Simulation summary

At the SevenNet-l3i5 (machine-learned potential) level, the (110) surface of Heusler TiNi2Ga [Fm-3m] (4.1 Å film) shows a surface energy of 1.2 J/m².
At the r2SCAN level, the (11-20) surface of BaBi2O6 [P-31m, trigonal] (film thickness 5.6 Å) shows a surface energy of 0.9 J/m².
At the r2SCAN level, the (110) surface of NbW2Mo [F-43m] (9.0 Å film) shows a surface energy of 3.1 J/m².
At the r2SCAN level, the (001) surface of PtNi2 [I41/amd] (11.0 Å film) shows a surface energy of 2.1 J/m².
At the WC level, the (1 1 0) surface of HgSSeZn [P2221, orthorhombic] (film thickness 12.2 Å) (remark: doubtful: it includes the strain energy of another functional's geometry) shows a surface energy of 0.3 J/m².
At the HSE06 level, the (010) surface of TeSO4 [Ima2] (12.3 Å film) shows a surface energy of 0.4 J/m².
At the LDA level, the (10-10) surface of NiSnY [P-62m, hexagonal] (film thickness 12.5 Å) (remark: doubtful: it includes the strain energy of another functional's geometry) shows a surface energy of 1.6 J/m².
According to PBEsol, the (10-10) surface of CaPd4Ga2Al [R-3m] (5.0 Å film) has a surface energy of 1.2 J/m².
According to HSE12, the (1 1 0) surface of AlGa2InSe6 [C2/c, monoclinic] (film thickness 8.4 Å) (remark: doubtful: it includes the strain energy of another functional's geometry) has a surface energy of 0.2 J/m².
According to r2SCAN, the (0 1 0) surface of Al5SrZn2 [Immm, orthorhombic] (film thickness 14.6 Å) has a surface energy of 0.9 J/m².
According to r2SCAN+SOC, the (110) surface of CaAuBi [F-43m] (14.5 Å film) has a surface energy of 0.7 J/m².
According to HSE06, the (0 1 0) surface of Ca3Ga2Pt4 [C2/m, monoclinic] (film thickness 4.2 Å) (remark: doubtful: it includes the strain energy of another functional's geometry) has a surface energy of 1.0 J/m².
At the HSE06 level, the (0 0 1) surface of Ni2SeTe2 [P-1, triclinic] (film thickness 5.0 Å) (remark: doubtful: it includes the strain energy of another functional's geometry) shows a surface energy of 0.2 J/m².
According to PET-OMat-S (machine-learned potential), the (1 0 0) surface of B2NiRh3 [C2/m, monoclinic] (film thickness 10.9 Å) has a surface energy of 2.0 J/m².
According to PET-MAD-S 1.6 (machine-learned potential), the (0001) surface of AgAu3Sn3 [R-3, rhombohedral] (film thickness 11.5 Å) has a surface energy of 0.4 J/m².
At the r2SCAN level, the (0 1 0) surface of Fe4Mn [Fmmm, orthorhombic] (film thickness 5.9 Å) (remark: doubtful: it includes the strain energy of another functional's geometry) shows a surface energy of 2.4 J/m².